Calculated properties

silicon diffusion along the Σ11 (113)[11̄0] symmetric tilt grain boundary in face-centered cubic rhodium
functional: r2SCAN
remark: this method missed its lab check
activation energy Q for diffusion parallel to [11̄0], incl. any defect formation: 2.59 eV
activation energy Q for diffusion parallel to [332̄], incl. any defect formation: 2.75 eV
activation energy difference relative to bulk diffusion, along the easiest direction: -0.27 eV
effective boundary activation energy with segregation, Qgb + E_seg, minus the bulk activation energy (lowest-Q direction): -0.56 eV